crystal & symmetry & functional & energy of the first 4f→5d absorption band of Ce³⁺ [eV] & Eem(Ce³⁺, 5d → 4f) [eV] \\
\hline
Ba2Ca(BO3)2 & No. 12 & r2SCAN+U ΔSCF, scaled to measurement & 3.06 & 2.55 \\